Simulation summary

ZrNi2Si2 [I4/mmm], point defect Li_Si, 1 out of 10
functional: r2SCAN+rVV10
D(E) averaged from about 0.4 eV below to about 0.4 eV above E_F: 0.613 states/eV per atom

BaCu4Se3 [Cmcm], point defect As_Se (6-fold site), 1 out of 12
functional: PBEsol
D(E) averaged from about 0.4 eV below to about 0.4 eV above E_F: 0.258 states/eV per atom

AgCu4Al3 [P3m1], Au substituting for Cu (next to 6 Al and 6 Cu), 25% Au
functional: PBEsol
D(E) averaged from about 0.4 eV below to about 0.4 eV above E_F: 0.293 states/eV per atom

La3Pd4Ge4 [C2/m], As substituting for Ge (5-fold site), 1 in 12
functional: HSE06
D(E) averaged from about 0.4 eV below to about 0.4 eV above E_F: 0.494 states/eV per atom

BaOsFeO6 [P312], point defect O_i^0, cell size N_atoms = 27
functional: PBEsol
remark: doubtful
D(E) averaged from about 0.4 eV below to about 0.4 eV above E_F: 0.472 states/eV per atom
spin polarisation near the Fermi level: -37.23 %
net spin magnetisation per cell: 0.558 μ_B
largest single-site spin moment (m_max): 1.273 μ_B

Ti3AlC [C2/m], Au substituting for Al, 1 in 7
functional: LDA
D(E) averaged from about 0.4 eV below to about 0.4 eV above E_F: 0.682 states/eV per atom

Zr3TaNb2N6 [P3m1]
functional: HSE06
D(E) averaged from about 0.4 eV below to about 0.4 eV above E_F: 0.248 states/eV per atom

elpasolite Rb2NaTiF6, point defect S_F, 1 out of 24
functional: r2SCAN
remark: doubtful: the cells may differ in a second way, such as a distortion that only some of them made, so their differences needn't come from the stated change
D(E) averaged from about 0.4 eV below to about 0.4 eV above E_F: 0.250 states/eV per atom

SrNb5O8 [P4/m], neutral O vacancy (site 1 of 2), 28-atom cell
functional: HISS
D(E) averaged from about 0.4 eV below to about 0.4 eV above E_F: 0.146 states/eV per atom

molybdenum mononitride (MoN) [P63/mmc], point defect Ag_Mo (site 2 of 2), 1 out of 16
functional: r2SCAN
D(E) averaged from about 0.4 eV below to about 0.4 eV above E_F: 0.396 states/eV per atom

MoPt9In2 [P4/mmm]
functional: r2SCAN
D(E) averaged from about 0.4 eV below to about 0.4 eV above E_F: 0.590 states/eV per atom

TiW2NbO8 [Imm2]
functional: HSE06
D(E) averaged from about 0.4 eV below to about 0.4 eV above E_F: 0.262 states/eV per atom

CaPd4In2 [P42/mnm]
functional: PBEsol
D(E) averaged from about 0.4 eV below to about 0.4 eV above E_F: 0.466 states/eV per atom
C11: 109.4 GPa
C12: 109.6 GPa
C13: 103.2 GPa
C33: 180.4 GPa
C44: 37.98 GPa

HfTiSe4 [P2/m]
functional: WC
D(E) averaged from about 0.4 eV below to about 0.4 eV above E_F: 0.287 states/eV per atom

PtIn5 [P21/m], (100)-oriented surface, 4.2 Å thick film
functional: BEEF-vdW
D(E) averaged from about 0.4 eV below to about 0.4 eV above E_F: 0.646 states/eV per atom

Fe3Co2Pt2Ni5 [Pmm2], point defect V_Ni^0 (site 2 of 5), cell size N_atoms = 48
functional: r2SCAN
D(E) averaged from about 0.4 eV below to about 0.4 eV above E_F: 0.608 states/eV per atom
spin polarisation near the Fermi level: -52.58 %
net spin magnetisation per cell: 67.79 μ_B
largest single-site spin moment (m_max): 3.307 μ_B